IrB3 (#187), (11-20) surface plane, 5.8 Å slab | r²SCAN+D3(BJ)+SOC | γ_surf: 2.34 J m⁻²
InAlScYN4 (#10), neutral Y antisite on the Sc site (Y(Sc)), pure-element reservoirs, 32-atom supercell | r²SCAN | formation energy: 0.86 eV
Ag3RbTe2 (#164), neutral Ag vacancy (V(Ag)), supercell of 36 atoms | DD-RSH-CAM | calculated widest band gap in the vicinity of the Fermi level: 1.998 eV | calculated energy gap between occupied and unoccupied states: 1.998 eV | net spin magnetic moment per cell: 1 Bohr magnetons | largest atomic spin magnetic moment: 0.283 Bohr magnetons
TiIrAl2 (I-4m2), (100) surface, 5.8 Å film | GGA-PBEsol | D(E) averaged from about 0.2 eV below to about 0.2 eV above EF: 0.672 states/eV per atom